Sn3HgS4 [Cmmm] was studied in DFT-LDA, where its formation energy from the elements equals -0.40 eV atom⁻¹. Within HSE06 hybrid DFT, Al2Hf4CB [P-3m1, trigonal] (remark: doubtful: it includes the strain energy of another functional's geometry) is found to have a formation energy from the elements of -0.60 eV atom⁻¹. Within vdW-DF, HgCd2Mg3S6 [P3m1, trigonal] (remark: doubtful: it includes the strain energy of another functional's geometry) is found to have a formation energy from the elements of -1.15 eV atom⁻¹. In2Ga5P3Sb4 [R3m] was studied in r2SCAN+D4+SOC (remark: doubtful: it includes the strain energy of another functional's geometry), where its formation energy from the elements equals -0.27 eV atom⁻¹. Sn4S2TeSe [Pm, monoclinic] was studied in DFT-LDA, where its formation energy from the elements equals -0.42 eV atom⁻¹. CdMgLi2P2 [P-4m2, tetragonal] was studied in BLYP (remark: doubtful: it includes the strain energy of another functional's geometry), where its formation energy from the elements equals -0.71 eV atom⁻¹. Within r2SCAN+rVV10, RhY2Ge [Amm2, orthorhombic] is found to have a formation energy from the elements of -0.94 eV atom⁻¹. Within PBEsol+D3(BJ), CaLi2Cl2Br2 [Cmmm, orthorhombic] is found to have a formation energy from the elements of -2.22 eV atom⁻¹. Within rVV10, YHTeSe [Pm, monoclinic] is found to have a formation energy from the elements of -0.94 eV atom⁻¹. Within r2SCAN meta-GGA, SnAl2Pt9 [P-3m1, trigonal] is found to have a formation energy from the elements of -0.61 eV atom⁻¹. W3Ta2Zr [P2/m, monoclinic] was studied in AM05 (remark: doubtful: it includes the strain energy of another functional's geometry), where its formation energy from the elements equals 0.07 eV atom⁻¹. GaHf2N [R-3m, rhombohedral] was studied in rev-vdW-DF2, where its formation energy from the elements equals -1.20 eV atom⁻¹. Within HSE06 hybrid DFT, Al2Ga2PSb2As [C2, monoclinic] is found to have a formation energy from the elements of -0.40 eV atom⁻¹. Within r2SCAN meta-GGA, GaMo2C [R3m, rhombohedral] is found to have a formation energy from the elements of -0.15 eV atom⁻¹. Within rev-vdW-DF2, HfCdCu2Se2Te2 [Fmm2, orthorhombic] (remark: doubtful: it includes the strain energy of another functional's geometry) is found to have a formation energy from the elements of -0.39 eV atom⁻¹. Within AM05, Al3BP3As [Pmm2] (remark: doubtful: it includes the strain energy of another functional's geometry) is found to have a formation energy from the elements of -0.27 eV atom⁻¹. Within DFT-LDA, ZrCrAs2 [P-3m1, trigonal] (remark: doubtful: it includes the strain energy of another functional's geometry) is found to have a formation energy from the elements of -0.59 eV atom⁻¹. Ti2Ba3O6 [I4/mmm, tetragonal] was studied in MS-B86bl (remark: doubtful: it includes the strain energy of another functional's geometry), where its formation energy from the elements equals -2.75 eV atom⁻¹. Al4InAs4Sb [Imm2, orthorhombic] was studied in r2SCAN meta-GGA, where its formation energy from the elements equals -0.49 eV atom⁻¹. Within rev-vdW-DF2, silver cyanide (AgCN) [P6mm, hexagonal] is found to have a formation energy from the elements of 0.45 eV atom⁻¹. As measured, AgCN (R3m) has a formation enthalpy of 146.2 kJ/mol, or 0.5051 eV/atom (298 K). Within GGA-PBEsol, CaBa2B2Se4S2 [P-1, triclinic] is found to have a formation energy from the elements of -1.24 eV atom⁻¹. Within PET-OMAD-S (machine-learned potential), Pd2SSe [P-4m2, tetragonal] is found to have a formation energy from the elements of -0.34 eV atom⁻¹. Sc4P3Se [Pm-3m] was studied in r2SCAN meta-GGA, where its formation energy from the elements equals -1.79 eV atom⁻¹. CdCo3Al2 [P4/mmm] was studied in SCAN, where its formation energy from the elements equals -0.28 eV atom⁻¹.